First-principles data

Compound & Symmetry & Method & Remark & Result \\
\hline
RbBaAs & P4/nmm & PBEsol & doubtful: two programs disagree under PBEsol & harmonic mean of the directional hole effective masses 1.334 m₀ \\
Co2CuAl3 & Cmmm & HSE06 & - & calculated Eg 0.00 eV \\